Computed values

Crystal; Space group; Case; Theory; Result; lab value
lead magnesium tin oxide (PbMgSnO3); Pnma; ISPIN = 1; r2SCAN; "mass per unit volume 6.25 g/cm³; E_coh 4.48 eV/atom"; -
lautite (AsCuS); Pnma; -; r2SCAN+rVV10; "mass per unit volume 4.96 g/cm³; E_hull (compound itself excluded from the hull) -10 meV atom⁻¹; E_coh 3.66 eV/atom; DOS(E_F) 0.02 per eV per atom"; AsCuS (lautite, Pna21): density = 4.9 g/cm³ (measured)
intermetallic Pd12AgBi3; P4/mmm; -; r2SCAN; "mass per unit volume 12.41 g/cm³; E_hull (compound itself excluded from the hull) 2 meV atom⁻¹; E_coh 3.87 eV/atom; DOS(E_F) 0.31 per eV per atom"; -
calcium platinum antimonide (CaPtSb); Pnma; -; r2SCAN; "mass per unit volume 8.85 g/cm³; E_hull (compound itself excluded from the hull) -77 meV atom⁻¹; E_coh 4.52 eV/atom; DOS(E_F) 0.42 per eV per atom"; -
TlLaHfO4; P4/nmm; -; r2SCAN+rVV10; "mass per unit volume 8.78 g/cm³; E_hull (compound itself excluded from the hull) 98 meV atom⁻¹; E_coh 6.64 eV/atom"; -
titanium tin nitride (Ti3SnN); Cmcm; -; r2SCAN; "mass per unit volume 6.14 g/cm³; E_hull (compound itself excluded from the hull) -32 meV atom⁻¹; E_coh 5.50 eV/atom; DOS(E_F) 0.62 per eV per atom"; -
Zr3O; R32; -; r2SCAN+rVV10; "mass per unit volume 6.75 g/cm³; E_hull (compound itself excluded from the hull) -12 meV atom⁻¹; E_coh 6.75 eV/atom; DOS(E_F) 0.36 per eV per atom"; -
Cu3Au-type Cu3Pd; -; -; r2SCAN; "mass per unit volume 9.91 g/cm³; E_hull (compound itself excluded from the hull) -10 meV atom⁻¹; DOS(E_F) 0.37 per eV per atom"; -
yttrium iridium phosphide (YIr2P); I41/amd; -; r2SCAN; "mass per unit volume 12.14 g/cm³; E_hull (compound itself excluded from the hull) -9 meV atom⁻¹; E_coh 6.54 eV/atom; DOS(E_F) 0.43 per eV per atom"; -
Y2CuSb4; P-4m2; -; r2SCAN+rVV10; "mass per unit volume 6.92 g/cm³; E_hull (compound itself excluded from the hull) 7 meV atom⁻¹; E_coh 4.23 eV/atom; DOS(E_F) 0.31 per eV per atom"; -
Y9In3N2; P-3m1; -; r2SCAN; "mass per unit volume 5.71 g/cm³; E_hull (compound itself excluded from the hull) 41 meV atom⁻¹; E_coh 4.75 eV/atom; DOS(E_F) 0.63 per eV per atom"; -
scandium sulfide (Sc3S); Cmcm; -; r2SCAN+rVV10; "mass per unit volume 3.50 g/cm³; E_hull (compound itself excluded from the hull) 64 meV atom⁻¹; E_coh 4.95 eV/atom; DOS(E_F) 0.68 per eV per atom"; -